Computed values

NiCo$_3$Hf$_6$Si$_6$ (Cm) was studied in r²SCAN+rVV10, where its mean density of states in a window of roughly ±0.4 eV centred on E$_F$ equals 0.619 states/eV per atom and its energy relative to the composition-weighted average of Hf$_3$Co$_2$Si$_3$ and Hf$_3$Ni$_2$Si$_3$ in their Cmcm forms equals 1.933 meV per atom. Within DFT-r2SCAN, Co$_2$Mn(0001) surface (P-3m1) (slab thickness = 5.9 Å) (remark: doubtful: it includes the strain energy of another functional's geometry) is found to have a specific surface energy of 2.37 J/m2.